Computed values

* ordered MgS$_{0.5}$Se$_{0.5}$ (P$\bar{4}$m2), P replacing Se, sublattice concentration 1/8: PBEsol net spin moment of the cell 0.999 μB, largest spin moment on one atom 0.267 μB
* NaCl, thin film exposing the (110) face, ≈8 Å thick, Na → K substitution at the outermost Na sites: HSE06@PBE calculated smallest direct gap 5.582 eV
* PtPd (P4/nmm), (100)-oriented surface, thickness t = 6.9 Å: PBE calculated band gap 0.0 eV
* B$_{4}$N$_{2}$AsP (R3m), (11$\bar{2}$0)-oriented surface, thickness t = 7.4 Å: BLYP electron affinity 4.2 eV
* ordered In$_{0.2}$Ga$_{0.4}$Al$_{0.4}$As (R3m): r²SCANh calculated widest gap near the Fermi level 1.365 eV, calculated gap between filled and empty levels 1.365 eV
* ordered Zn$_{0.75}$Cd$_{0.25}$O (P$\bar{4}$3m): PBE bulk modulus 118 GPa
* TmMg$_{3}$ (Pm$\bar{3}$m), (111)-oriented surface, thickness t = 5.4 Å: PBEsol net magnetic moment 0.3 μB/atom
* CoCuAl2 (P4/mmm), neutral Cu-on-Co antisite, 32-atom cell: PBEsol density of states within about 0.4 eV of the Fermi level 0.398 states/eV per atom
* AlAg (P$\bar{6}$m2), (11$\bar{2}$0)-oriented surface, thickness t = 5.8 Å: PBE work function 4.0 eV
* Bi$_{2}$In$_{2}$Ni$_{3}$ (C2/m), (001)-oriented surface, thickness t = 5.1 Å: PBE work function 4.1 eV
* Pt$_{4}$Pd$_{2}$Ge$_{3}$ (Amm2): PBEsol (remark: doubtful: it includes the strain energy of another functional's geometry) formation energy -0.5 eV/atom
* Ru$_{2}$VTa (P4/mmm), (110)-oriented surface, thickness t = 4.1 Å: PBEsol surface energy 2.8 J/m2